Computed values

a-InGaZnO4, O atom (bonded to 2 In, 1 Ga and 1 Zn; 2.95 Å from the defect) at an O vacancy holding one H (charge +1; as H on metal; the missing O was bonded to 1 In, 1 Ga and 1 Zn; nearest metals Ga at 1.7 Å, Zn at 2.1 Å, In at 2.3 Å, Zn at 2.8 Å and Zn at 3.0 Å)
functional: DFT-r2SCAN
remark: such values missed their lab check; a learned potential made the glass
C_Q(¹⁷O): 3.40 MHz
asymmetry η_Q of the quadrupole coupling tensor: 0.88